Formula; Symmetry; System; Method; Calculated E_gap [eV]
LuCoF5; C2/c; -; DFT (PBEsol); 0.25
PtNi7; P-6m2; [11-20] axis strained uniaxially by +1.5%; PBEsol+DMFT; 0.00